DFT results

At the dielectric-dependent range-separated hybrid r2SCAN level, Cl adatom on freestanding monolayer 1T-ZrSe2 (remark: a shallow level, mostly set by the cell's size; depends on the cell's size; one charge is never the lowest in HSE06 (negative U); such values missed their lab check) shows a (0/−1) acceptor level above the valence band of 0.50 eV, a (0/−1) acceptor level below the conduction band of 1.32 eV and an ε(0/-1) vs. vacuum of -5.99 eV.
At the transition-state theory on rev-vdW-DF2//r2SCAN+rVV10 level, bis(ethylcyclopentadienyl)ruthenium adsorbed on a full inhibitor layer of dichlorodimethylsilane (bound by SiMe2Cl2 + H* → SiC2H6Cl* + HCl; 2.6 per nm²), less one molecule per cell, on amorphous Si3N4 with 4.3×10¹⁴ cm⁻² NH2 and 4.3×10¹⁴ cm⁻² NH (surface cell area 1.16 nm²) (remark: not checked against measurements; one patch of a glass that a learned potential made; the slab has a lower form; with estimated vibrations) shows an Arrhenius E_des for intact molecular desorption at 250 °C of 0.71 eV, a base-10 logarithm of the rate constant for desorption of the intact molecule in s⁻¹ at 150 °C of 9.8, a base-10 logarithm of the rate constant for desorption of the intact molecule in s⁻¹ at 250 °C of 11.4 and a base-10 logarithm of the rate constant for desorption of the intact molecule in s⁻¹ at 350 °C of 12.5.
According to LAK + Boltzmann transport with a constant relaxation time, Chevrel phase CdMo6Se8 (r²SCAN geometry) (remark: the same calculation in r2SCAN missed its lab check on Hall coefficients for a constant mean free path) has a 295 K ordinary Hall coeff. (low field, B along a, − for electrons, + for holes) of 11.1 ×10⁻¹⁰ m³/C, a 295 K low-field ordinary Hall coefficient (B along c, electrons negative, holes positive) of 25.0 ×10⁻¹⁰ m³/C and an ordinary Hall effect (OHE) coefficient averaged over orientations at 295 K (weak field, negative for electrons) of 15.7 ×10⁻¹⁰ m³/C.
At the r2SCAN+rVV10 level, perovskite SrTiO3 with 3 Ba for Sr in 4 formula units (lowest arrangement found, (111) film at +2% biaxial strain, space group Pm) (remark: not checked against measurements; for one orientation of the dopants) shows an elastic strain energy relative to the stress-free state of 45.7 meV per formula unit and an average in-plane normal stress (positive in tension) of 5.6 GPa.
At the vdW-DF2 level, the TiI4/cubic TaN(100) adsorption system (bare surface, distorted) (undissociated, 0.65 molecules/nm²) (remark: the same calculation in r2SCAN+rVV10 missed its lab check; the clean slab has a lower form in this method; distant slab atoms move, so it may depend on the cell's size; the thin slab distorts; the surface is metastable, as it has a lower form) shows an adsorption energy, negative when adsorption is favourable of -3.59 eV.
At the PBE0-D3(BJ)//ωB97X-D3(BJ) level, the reaction Ru(CO)2(N2)(g) + e⁻ → Ru(CO)(N2)(g) + CO⁺(g) + 2e⁻ (remark: not checked against measurements) shows a thermodynamic threshold (T = 0 K) of 15.78 eV.
At the transition-state theory on r2SCAN+rVV10 level, Mo(CO)6 adsorbed on a full inhibitor layer of trimethoxy(phenyl)silane (bound by SiPh(OMe)3 → SiC9H13O3* + ½ H2; 1.3 per nm²), less one molecule per cell, on bare Mo(110) surface (surface cell area 1.54 nm²) (remark: not checked against measurements; the adsorbed molecule has taken so much charge that it has all but reacted; with estimated vibrations) shows an Arrhenius E_des for intact molecular desorption at 250 °C of 5.42 eV, a lg(A/s⁻¹) for desorption of the undissociated molecule, T = 250 °C of 20.5, a base-10 logarithm of the rate constant for desorption of the intact molecule in s⁻¹ at 150 °C of -44.1, a base-10 logarithm of the rate constant for desorption of the intact molecule in s⁻¹ at 250 °C of -31.7 and a base-10 logarithm of the rate constant for desorption of the intact molecule in s⁻¹ at 350 °C of -23.3.
According to PBE0-D3(BJ)//ωB97X-D3(BJ), the gas-phase dissociative electron attachment e⁻ + Si(tBu)F3 → SiF3⁻ + tBu (remark: not checked against measurements) has a thermodynamic threshold (T = 0 K) of 1.40 eV.
According to transition-state theory on rev-vdW-DF2//r2SCAN+rVV10, the reaction HfCp(NMe2)3 → Hf(C5H5)(NMe2)2* + NMe2* (HfCp(NMe2)3 = (cyclopentadienyl)tris(dimethylamido)hafnium) at a full inhibitor layer of butyl(dimethylamino)dimethylsilane (bound by SiMe2(nBu)(NMe2) → SiC8H20N* + ½ H2; 2.0 per nm²) on bare W(110) surface (cell footprint 1.48 nm², gas pressure set to 10 Pa) (remark: not checked against measurements; from a constrained structure, not a true saddle; with estimated vibrations) has a decadic logarithm of the rate coefficient in s⁻¹ for reaction out of the adsorbed state at 250 °C of -34.2.
At the transition-state theory on optB88-vdW//r2SCAN+rVV10 level, the reaction O-H* + Hf(NMe2)4 → O-Hf(NMe2)3* + HNMe2 (Hf(NMe2)4 = tetrakis(dimethylamido)hafnium) at a full inhibitor layer of trimethoxy(propyl)silane (bound by Si(nPr)(OMe)3 + H* → SiC5H13O2* + CH4O; 1.6 per nm²), less one molecule per cell, on a-Ta2O5 with a surface OH coverage of 4.7 per nm² (cell footprint 1.27 nm², gas pressure set to 10 Pa) (remark: not checked against measurements; a higher saddle may lie on the way; an unconfirmed saddle; one patch of a glass that a learned potential made; the slab has a lower form; with estimated vibrations) shows a log10 of the reverse rate constant in s⁻¹ at 250 °C of -0.8 and a decadic logarithm of the reaction probability per incident molecule at 250 °C of 0.0.
At the LAK on r2SCAN geometries level, Zr-doped InGaZnO4 (R3m, 11.1% of Ga sites substituted, 1.4×10²¹ cm⁻³) (crystalline, Ga and Zn in distinct layers, ordered neutral dopants, lattice constants fixed at pristine r2SCAN values, SOC neglected) (remark: not checked against measurements) shows a penetration of the Fermi level into the conduction band of the impurity-free host with as many electrons in a uniform positive background of 1.312 eV.
At the rev-vdW-DF2 level, one Ga atom on a free-standing trigonal-prismatic (1H) TaS2 monolayer missing one S atom from its upper face (remark: the same calculation in r2SCAN+rVV10 missed its lab check) shows a transition-state energy for penetration relative to the free atom of 0.76 eV, a ΔE_TS for passing through the sheet (ref. bulk Ga) of 3.42 eV and a relative energy of the pass-through transition state (zero: adatom on pristine sheet) of 4.00 eV.
According to r²SCAN, a Ga atom (bonded to 4 O at 1.83 to 1.87 Å) in low-density amorphous structure of InGaZnO4 at 5.53 grams per cubic centimetre (defect-free, melt-quenched sample 4) (remark: such values missed their lab check; a learned potential made the glass) has a NQCC C_Q for Ga-71 of -5.3 MHz and an asymmetry parameter η of the electric field gradient tensor of 0.71.
According to GGA-PBEsol, NiAl intermetallic (space group Pm-3m, #221) (relaxed (110)[001] shear, constant hydrostatic P = 8 GPa, stress and strain measured from the pressurized state) (remark: past the first instability in r2SCAN) has a Cauchy shear stress τ under 21% shear deformation of 19.6 GPa, a Cauchy shear stress τ under 24.5% shear deformation of 19.9 GPa, a Cauchy shear stress τ under 28% shear deformation of 19.7 GPa and a Cauchy shear stress τ under 31.5% shear deformation of 18.8 GPa.
At the r²SCAN level, the aluminum nitride AlN (space group P6_3mc, #186) (wurtzite, (0001)[1-100] shear at a fixed hydrostatic pressure of 4 GPa, other stress components relaxed, stress and strain relative to the hydrostatic state) shows a strain perpendicular to the slip plane at a shear strain of 1.4% of 0.0 %, a strain perpendicular to the slip plane at a shear strain of 3.5% of 0.1 %, a strain perpendicular to the slip plane at a shear strain of 7% of 0.3 %, a strain perpendicular to the slip plane at a shear strain of 10.5% of 0.6 %, a strain perpendicular to the slip plane at a shear strain of 14% of 1.0 % and a strain perpendicular to the slip plane at a shear strain of 17.5% of 1.3 %.
According to r2SCAN+rVV10, wurtzite AlN with Ca on 16.7% of the cation sites and Ti on 16.7% of the cation sites ((0001) film at +2% biaxial strain, one quasi-random Al32Ca8Ti8N48 cell) (remark: not checked against measurements) has a static dielectric constant perpendicular to c at fixed strain of 10.57 and a static dielectric constant along c at fixed strain of 13.05.